Ti3W2VN6 (#38), at 2 GPa | LDA | density of electronic states g(E) within roughly 0.4 eV on either side of the Fermi level 0.407 states/eV per atom
ZnMn2Se4 (#227) | revPBE | density of electronic states g(E) within roughly 0.4 eV on either side of the Fermi level 0.420 states/eV per atom | spin polarization around the Fermi energy 70.72 % | largest on-site spin moment 3.823 μ_B
TiTaW2 (#164), +2% uniaxial strain along [11-20], other dimensions held | PBEsol | density of electronic states g(E) within roughly 0.4 eV on either side of the Fermi level 1.019 states/eV per atom | strain-induced change in total energy 6.114 meV per atom | uniaxial stress (+ tensile, − compressive) 6.101 GPa
InAgO (#28), -1.6% uniaxial strain along [010] | rev-vdW-DF2 | density of electronic states g(E) within roughly 0.4 eV on either side of the Fermi level 0.149 states/eV per atom | strain-induced change in total energy 0.348 meV per atom | uniaxial stress (+ tensile, − compressive) -0.308 GPa
TiMoTe4 (P21/m), +1.5% biaxial strain in the (001) plane | SCAN | density of electronic states g(E) within roughly 0.4 eV on either side of the Fermi level 0.390 states/eV per atom
CdNi2O4 (#227) | PBEsol | density of electronic states g(E) within roughly 0.4 eV on either side of the Fermi level 0.544 states/eV per atom | spin polarization around the Fermi energy 69.38 % | largest on-site spin moment 0.723 μ_B
CuGe2Pb3O6 (P4mm) | rSCAN (remark: doubtful) | density of electronic states g(E) within roughly 0.4 eV on either side of the Fermi level 0.112 states/eV per atom | spin polarization around the Fermi energy -6.44 %
TiVC2 (#227) | PBE | density of electronic states g(E) within roughly 0.4 eV on either side of the Fermi level 0.409 states/eV per atom | energy relative to the R-3m ordering -0.096 meV per atom
Ti5Ga4 (P63/mcm), -2.4% biaxial strain in the (0001) plane | r²SCAN | density of electronic states g(E) within roughly 0.4 eV on either side of the Fermi level 0.948 states/eV per atom | strain-induced change in total energy 17.30 meV per atom | ⟨σ∥⟩ (tension positive) -7.728 GPa
Ta4Co6RhCu (#8), at 1.5 GPa | PBEsol | density of electronic states g(E) within roughly 0.4 eV on either side of the Fermi level 1.266 states/eV per atom | spin polarization around the Fermi energy -7.82 % | largest on-site spin moment 0.865 μ_B
Hf5MoCN5 (#156), at 8 GPa | PBEsol | density of electronic states g(E) within roughly 0.4 eV on either side of the Fermi level 0.354 states/eV per atom
HfV3Nb2N6 (#156) | PBE | density of electronic states g(E) within roughly 0.4 eV on either side of the Fermi level 0.634 states/eV per atom